Calculated properties

With DFT-r2SCAN, we obtain for RuGa2 (Fddd) an ε_∞ (r2SCAN) of 24.65. Calculations on cubic zirconium(IV) molybdate (P213) with DFT-r2SCAN yield an ε_∞ (r2SCAN) of 3.56.